Simulation summary

Compound; Space group; Case; Theory; Silver Bader net charge at a total defect charge of +1 [e]; Silver Bader net charge at a total defect charge of 0 [e]; Silver Bader net charge at a total defect charge of -1 [e]
MgZnO2; Pmc21; Ag on Mg's site, an ordered alloy; r2SCAN meta-GGA; 0.97; 0.83; 0.50